First-principles data

Formula; Space group; System; Theory; Remark; Result
4H-SiC; -; Ti–vacancy complex (Ti_Si–V_Si), in its lowest form at each charge; HSE06; "it may have changed its form; not checked against measurements"; formation energy at +2% (001) biaxial strain relative to the unstrained crystal, charge state -2, Fermi level at the valence band maximum -788 meV
Ti2AlN; P63/mmc; Bi on N's site; optB86b-vdW on r2SCAN geometries; not checked against measurements; Bi impurity formation energy, referenced to bulk Bi and N2 11.42 eV
amorphous HfO2 with 6.7 OH per nm²; -; C atom (bonded to 2 H, and to O and 2 Hf of the surface) of intact adsorbed CH2, coverage 0.84 per nm²; r2SCAN on r2SCAN+rVV10 geometries; "one small patch, and a learned potential made the glass; at best metastable, as a reacted form is lower; a bond of the surface opens"; "Bader effective charge of carbon in the ground state -0.05 e; Bader charge on C in the core-hole state, including the charge of the hole -0.73 e; extra electrons in the adsorbate's Bader volumes with the core hole relative to the ground state (overestimate of charge transfer) 0.81"
product complex for the gas-phase abstraction reaction InCl3 + GeH3 → InCl2 + GeH3Cl; -; doublet; ωB97X-D3(BJ); -; "length of the In–Cl bond that is cleaved in the reaction 2.75 angstrom; Mayer bond order of the reaction's scissile In–Cl bond 0.29; distance between the Ge and Cl atoms that become bonded in the reaction 2.21 angstrom; germanium-chlorine bond order from Mayer analysis for the bond that the reaction forms 0.82"
the gas-phase ligand exchange AlH2F + SiH4 → AlH3 + SiH3F; -; -; transition-state theory with Eckart tunneling on CCSD(T)//ωB97X-D3(BJ); not checked against measurements; "common logarithm of the high-pressure limiting rate coefficient in cm³ molecule⁻¹ s⁻¹ at 100 °C -21.3; common logarithm of the high-pressure limiting rate coefficient in cm³ molecule⁻¹ s⁻¹ at 200 °C -19.5; common logarithm of the high-pressure limiting rate coefficient in cm³ molecule⁻¹ s⁻¹ at 300 °C -18.3; common logarithm of the high-pressure limiting rate coefficient in cm³ molecule⁻¹ s⁻¹ at 400 °C -17.4"
zinc-blende GaAs; F-43m; Cu on Ga's site next to S on As's site, in its lowest form at each charge; DD-r2SCAN; -; "lowest principal value of the force dipole tensor at defect charge q = 0 (positive when it dilates the crystal) -8.4 eV; P2 (q = 0), elastic dipole tensor eigenvalue with P1 ≤ P2 ≤ P3 (positive for expansion) -2.5 eV; highest principal component of the elastic dipole tensor, P_max (charge state 0, positive for expansion of the host) -2.3 eV"
GaN; -; F–Mn complex (F_N–Mn_Ga), in its lowest form at each charge; HSE06; not checked against measurements; "Fermi level above EV at which the stable charge state changes between +1 and -1, for a hydrostatic volume change of -1.5% 3.034 eV; Fermi level above EV at which the stable charge state changes between +1 and -1, for a hydrostatic volume change of +1.5% 3.032 eV; CTL (+1/-1) referenced to the valence band edge, -2% in-plane biaxial strain on (001) 2.845 eV; defect level E(+1/-1) − Ev in the most stable orientation, uniaxially stressed along [100] to -1% strain 2.951 eV; defect level E(+1/-1) − Ev in the most stable orientation, uniaxially stressed along [100] to +1% strain 3.019 eV"
ZrSiO4; I4_1/amd; Br in an interstitial position (Br_i), in the lowest form on its migration path; r2SCAN; "a rival form or path lies close; not checked against measurements"; "V_rel (q = +1, EF = VBM) 15.2 Å3; relaxation volume (charge state +1, electron reservoir at the CBM) 19.7 Å3"
amorphous mixed oxide of indium, gallium and zinc in the atomic proportions 1:4:1; -; "O atom (of a hydroxyl; neighbours Zn at 1.96 Å (which has 4 O), Ga at 2.12 Å (5 O), In at 2.52 Å (6 O); H at 0.961 Å; 0.96 Å from the defect) at interstitial H (charge -1; as a hydroxyl; nearest metals Ga at 2.4 Å, Zn at 2.4 Å, Ga at 2.5 Å, Ga at 2.5 Å and In at 2.8 Å)"; HSE06 ΔSCF on r2SCAN geometries; "a learned potential made the glass; metals trap two of the electrons, and in HSE06 such forms are almost never as stable as charge +1; without the cell's charged background, about 0.2 eV higher per unit of positive charge"; O 1s core-level shift (CLS) from the mean O binding energy in the pristine film 0.37 eV
a-In-Ga-O (cation ratio In:Ga = 3:1); -; "O atom (bonded to 2 In and 1 Ga; 2.62 Å from the defect) at interstitial H (charge +1; as a hydroxyl; nearest metals Ga at 2.5 Å, In at 2.5 Å, Ga at 2.7 Å, In at 2.7 Å and Ga at 3.0 Å)"; LAK on r2SCAN geometries; "such values missed their lab check; a learned potential made the glass; includes a lasting rearrangement of the glass"; ¹⁷O quadrupolar coupling constant C_Q 3.81 MHz
near-interface C_O with added F in a-SiO2/a-InGaZnO4 (model 2); -; 1.9 Å into the amorphous InGaZnO4 from interface 1; r2SCAN; "one site in one model; one charge is only metastable; the glass itself may hold the carrier; includes a wider rearrangement of the stack; an unsure charge correction; its depth differs with its charge; the same calculation in HSE06 missed its lab check"; (+5/+1) charge transition level above the VBM of amorphous InGaZnO4 2.30 eV
amorphous mixed oxide of indium, gallium and zinc in the atomic proportions 1:2:1; -; O atom (bonded to 3 Ga at 1.82 to 2.04 Å), defect-free, quenched sample 7; HSE06 on r2SCAN geometries; "such values missed their lab check; a learned potential made the glass"; ¹⁷O quadrupolar coupling constant C_Q 6.35 MHz
O–O bond breaking (O2* → 2 O*) on Rh(211) at an acac precoverage of 1.7 per nm²; -; 1.78 nm² cell, acac: acetylacetonate; rev-vdW-DF2; -; "dTS(O–O) of the breaking bond 1.69 angstrom; imaginary frequency of the transition state (magnitude, rigid slab) 403 cm-1; q_Bader(ads) at the TS -0.86 e; zero-point energy correction to the forward activation energy -0.03 eV"
gaseous OiPr; -; name: isopropoxyl radical; binary-encounter-Bethe (BEB) theory on G0W0 levels//ωB97X-D3(BJ); not checked against measurements; "ionization rate constant Kiz for Maxwellian electrons at Te = 2 eV 1.1e-16 m³/s; ionization rate constant Kiz for Maxwellian electrons at Te = 3 eV 1.2e-15 m³/s; ionization rate constant Kiz for Maxwellian electrons at Te = 5 eV 9.7e-15 m³/s; ionization rate constant Kiz for Maxwellian electrons at Te = 10 eV 5.9e-14 m³/s"
hydroxylated bixbyite Y2O3(111) (3.1 bridging OH/nm²) after adsorption of 1.0 HF/nm²; -; removal of one surface atom as H2O(g), 1.94 nm² cell; HSE06//r2SCAN+rVV10; "not checked against measurements; a rebuilt layer, which a real surface needn't reach; an upper bound"; lowest-energy removal cost among the sites examined, any ligands taken off the surface 1.69 eV
HfZrO4; Pc; interstitial N, net spin 0 μB at charge +5 and 1 μB at charge +4, in a metastable form at charge +5; DD-r2SCAN; "a lower electronic state was found; one charge is never the lowest (negative U); an unsure charge correction; a lower structure may be missing; the host also self-traps holes; such values missed their lab check"; vertical excitation energy from the VBM to the defect level, initial charge state +5 2.11 eV
reaction Cu(C2H5)* → Cu* + C2H5* on Al/Cu-terminated θ-CuAl2(101); -; -; harmonic transition-state theory on r2SCAN+rVV10//rev-vdW-DF2; the same calculation in rev-vdW-DF2 missed its lab check on barriers; "log10 kf(200 °C) in s⁻¹ 11.9; log10 kf(300 °C) in s⁻¹ 12.0; log10 kf(400 °C) in s⁻¹ 12.1; common logarithm of the rate constant of the back reaction in s⁻¹ per site, at 300 °C and unit coverages 9.9"
rock salt AlN with Li on 4.17% of the cation sites and Hf on 8.33% of the cation sites; -; stress-free, one quasi-random Al42Hf4Li2N48 cell; r2SCAN+rVV10; -; "effective coordination number (ECN) of Al 5.8; mean bond length at Al sites 2.030 angstrom; effective coordination number (ECN) of Li 5.9; mean bond length at Li sites 2.141 angstrom; effective coordination number (ECN) of Hf 5.9; mean bond length at Hf sites 2.120 angstrom"
Cl on O's site in amorphous In-Ga-Zn oxide (In:Ga:Zn = 1:1:2); -; at an O site originally bonded to Ga at 1.90 Å, Zn at 2.08 Å, In at 2.09 Å, Zn at 2.25 Å; r2SCAN; "a learned potential made the glass; not checked against measurements; one site in one model; one of its charges may have a lower form; a lower form exists; includes a lasting rearrangement of the glass; in a larger cell the conduction band may take its electrons"; (+/-) defect level below the bottom of the conduction band -0.74 eV
ZnO; -; Cu–In complex (Cu_Zn–In_Zn), charge +1, spin 1/2, about C1 symmetry, nucleus: O with 1 Cu at 1.91 Å and 3 Zn at 1.95 to 2.01 Å, 1.91 Å from the atom with the most spin; HSE06; -; "a_iso(¹⁷O) -17.6 MHz; ¹⁷O dipolar hyperfine coupling T (A∥ = a_iso + 2T) -10.8 MHz; spin-up minus spin-down electron count in the atom's Voronoi cell 0.058 electrons; net s-electron spin within the atom's projector augmented-wave sphere 0.002 electrons; p-orbital spin population in the atom's PAW sphere 0.049 electrons"
Rh_6/β-Si3N4(10-10) with surface NH2 and NH densities of 4.5 and 4.5 nm⁻², respectively; -; lowest form found, unreacted with the surface; rev-vdW-DF2; "the same calculation in r2SCAN+rVV10 missed its lab check; may include a change of the surface itself; an atom lies within the surface"; "E/atom above the bulk metal 2.12 eV; per-atom atomisation energy of the adsorbed cluster into gas-phase atoms, leaving the clean slab 3.99 eV; E_4 + E_2 − EN (adsorbed clusters, N the total number of atoms) 3.22 eV; E_3 + E_3 − EN (adsorbed clusters, N the total number of atoms) 4.18 eV"
dissociation of adsorbed SiBr4 into adsorbed SiBr3 and Br on Mo(111); -; -; harmonic transition-state theory on r2SCAN+rVV10//rev-vdW-DF2; "the same calculation in rev-vdW-DF2 missed its lab check on barriers; it probably has a faster way to split; no saddle, as the path falls straight to the products; a reactant or product has no intact minimum; further bonds break past the saddle"; common logarithm of the rate constant of the back reaction in s⁻¹ per site, at 300 °C and unit coverages -26.9
bare NiSi(010), in the setting Pnma, whose b is the shortest axis; -; "F atom (in F4Ta; bonded to Ta, and to Si of the surface) of reacted TaF5 (split into F4Ta (on Si) and F (on Si)), coverage 0.89 per nm²"; RPBE ΔSCF on r2SCAN+rVV10 geometries; "not checked against measurements; the thin slab distorts; the surface is metastable, as it has a lower form; other products may be lower"; ΔEB(F 1s) + Φ(adsorbate-free surface), relative to the average over 5 F bonded to Ta in gaseous TaF5 -2.10 eV
F in-diffusion at the Mo/Si-terminated tetragonal MoSi2(110) surface; -; the most weakly bound atom of an adsorbed layer of 5.6 F atoms/nm² (3 per cell), with the others left on the surface, from its most stable site on the surface to that 2.15 to 4.3 Å deep; BEEF-vdW + harmonic transition-state theory on rescaled rev-vdW-DF2 geometries and vibrations; "not checked against measurements; a lower route may have been missed; rough, as the saddle is mainly a motion of other atoms; the saddle leads to a state with a displaced host atom"; "log10 k (k in s⁻¹) at 200 °C -44.3; log10 k (k in s⁻¹) at 300 °C -34.5; log10 k (k in s⁻¹) at 400 °C -27.6"
diamond(100)-(2×1) with each dimer atom capped by one H; -; etch step (*C)2(*CH)CH + NF2(g) → (*C)2(*CH)C• + NHF2(g) (NF2• taking H), 1.01 nm² cell; RPBE//r2SCAN+rVV10; not checked against measurements; "energy change on adsorption of the intact reactant (negative if bound) 0.07 eV; energy of the separated products relative to the separated reactants 1.26 eV"
InGaZnO4; P2/m; Li–N complex (Li_Zn–N_O), with its cations ordered, on the O site with 2 Ga + 2 Zn neighbours at a mean 2.03 Å, net spin 1 μB at charge +1 and 0 μB at charge 0; HSE06; "one charge is never the lowest (negative U); such barriers missed their lab check, and real ones can be far lower"; "classical e⁻ capture barrier (CCD curve crossing, q_initial = +1) 0.00 eV; Eb (Marcus), electron capture, q = +1 0.00 eV; Marcus barrier for hole capture in charge state 0 0.01 eV"
polar orthorhombic (Pca21) ZrO2 with La on 6.25% of the cation sites and compensating vacancies on 1.56% of the O sites; -; (001) film at +2% biaxial strain, one quasi-random Zr30La2O63 cell, uniform polarization reversal with oxygen crossing the cation planes, through Pbcm; LDA; not checked against measurements; "ferroelectric switching energy barrier 125.0 meV per formula unit; energy of the switched state relative to the initial state, with the dopant sites unchanged 5.1 meV per formula unit; c-axis spontaneous polarization, half the polarization change on switching 67.0 μC/cm2"
gaseous HfCl3(OMe); -; name: trichloro(methoxo)hafnium; G0W0@ωB97X-D3(BJ)//ωB97X-D3(BJ); not checked against measurements; "binding energy of occupied level 1 counted down from the HOMO, degenerate levels counted once 11.6 eV; binding energy of occupied level 2 counted down from the HOMO, degenerate levels counted once 11.7 eV; binding energy of occupied level 3 counted down from the HOMO, degenerate levels counted once 12.3 eV; binding energy of occupied level 4 counted down from the HOMO, degenerate levels counted once 12.4 eV; binding energy of occupied level 5 counted down from the HOMO, degenerate levels counted once 12.7 eV; binding energy of occupied level 6 counted down from the HOMO, degenerate levels counted once 13.1 eV"
OH/H-terminated Ge(100)-(2×1) (one of each per dimer, all OH on the same side of the dimer row); -; reacted N2O (split into N2 (with no bond to the surface) and O (on Ge)), coverage 0.78 per nm²; r2SCAN on r2SCAN+rVV10 geometries; other products may be lower; ΔE_vac relative to the adsorbate-free surface 0.05 eV
(101) surface of α-cristobalite SiO2 with 4.9 Q³ silanols/nm²; -; "band of the antisymmetric C-H stretch of CH3 bonded to N (the highest in wavenumber of 3 such; 3 modes per cell) at the reacting site after the step Hf-O-H* + SiH(NMe2)3 → Hf-O-SiH(NMe2)2* + HNMe2 (earlier: HfCl4 binds at O-H and loses Cl as HCl, then H2O replaces the grafted group's Cl with OH, releasing HCl (three times)), 1.6 nm² cell"; r2SCAN+rVV10; "not checked against measurements; the product may have lower forms"; per-cell infrared absorption intensity for light polarized normal to the surface 4.5 km/mol
amorphous Ga-Zn oxide (Ga:Zn = 2:1); -; "O atom (bonded to 1 Ga and 2 Zn; 2.80 Å from the defect) at an O vacancy (charge 0; the missing O was bonded to 2 Ga and 1 Zn; nearest metals Zn at 1.5 Å, Ga at 1.6 Å, Ga at 1.8 Å, Ga at 3.1 Å and Ga at 3.3 Å)"; LAK on r2SCAN geometries; "such values missed their lab check; a learned potential made the glass"; ¹⁷O quadrupolar coupling constant C_Q 4.77 MHz
reaction Ni(CH2CHCH2)(Cp)* → Ni(Cp)* + CH2CHCH2* on Ni-terminated δ-Ni2Si(100) (axes b < a < c) precovered with 13.4 Si per nm²; -; 1.05 nm² cell; r2SCAN+rVV10//rev-vdW-DF2; "the same calculation in rev-vdW-DF2 missed its lab check on clean surfaces' barriers; the surface itself rearranges; it binds differently on the clean surface; the clean surface's value is doubtful; the top lies below the separated reactants or products"; TS energy shift, covered minus clean surface, gas-referenced 0.59 eV